bilayer of GaSe-type GaInS2 (S-Ga-In-S from the bottom) on SnS2 in AbC BaaB stacking, stacking order: bottom → top, anions: uppercase, in-plane lattices: strained to match; rev-vdW-DF2 (remark: not checked against measurements); energy relative to AbC AccA stacking 2.41 meV per unit cell; interlayer spacing between the facing atomic planes 3.012 Å; electrostatic potential step (vacuum above minus below) -344.8 mV; interlayer shear mode of rigid layers 17.2 cm-1; interlayer breathing mode of rigid layers 29.6 cm-1